First-principles data

P42/nmc-phase Hf0.5Zr0.5O2 with 12.5% Nb cation substitution compensated by vacancies on 3.12% of the cation sites (0 GPa, Zr14Hf13Nb4O64 quasirandom supercell, single configuration) was studied in DFT-r2SCAN (remark: the same calculation in r2SCAN+rVV10 missed its lab check; the tetragonal cell is distorted, and is tetragonal only on average; linear only in small fields), where its ⟨ε^S⟩, static relative permittivity equals 60.2, its smallest principal component of the clamped static dielectric tensor equals 20.5, its intermediate principal low-frequency dielectric constant at constant strain, ionic plus electronic equals 51.1 and its largest principal static εr at constant strain equals 108.9.